Fr3Pt2O4 (space group Cmcm); HSE06; calculated minimum direct energy gap: 1.05 eV
Y6AgSe4 (space group Cmcm); r2SCAN+rVV10; shortest Y–Se bond length: 2.80 Å; shortest Ag–Y bond length: 3.01 Å
argyrodite-type Ag7TaS6 (space group #7); r2SCAN; splitting of the top two valence bands: 0.00 eV
Zr6IrBi2 (space group P-62m); r2SCAN; shortest Zr–Ir bond length: 2.69 Å; shortest Zr–Bi bond length: 3.06 Å
NpRh3 (space group #221); r2SCAN; bare Drude plasma energy: 4.99 eV; lowest plasmon frequency: 11.26 eV; quasi-static Q_LSPR (−ε1/ε2) at 633 nm: 0.34; fraction of incident sunlight absorbed by an opaque specimen: 38 %; daylight transmission at 10 nm thickness: 23 %; mean ε2 over 800–2500 nm (interband only, no Drude term): 43
BaRuZnP (space group #129); r2SCAN; ΔHf: -0.7 eV per atom
C14H10Cl4Fe2N8 (space group P21/c); r2SCAN+rVV10; band gap pressure coefficient: -10.3 meV/GPa; calculated ∂Eg/∂(ln V): 0.21 eV; calculated volume deformation potential of the minimum direct band gap: 0.16 eV; d(log moment)/d(log volume): -0.01; bulk modulus (K): 20.2 GPa
Nd3Si2S8Br (space group C2/c); r2SCAN; average Bader volume of Nd: 19.1 Å^3; average Bader volume of Si: 5.2 Å^3; average Bader volume of S: 27.9 Å^3; average Bader volume of Br: 37.5 Å^3